Computed values

We ran r²SCAN on the (104) surface of La2IrPd3Ge4 [P-4m2] and found that its surface energy is 1.04 J/m2.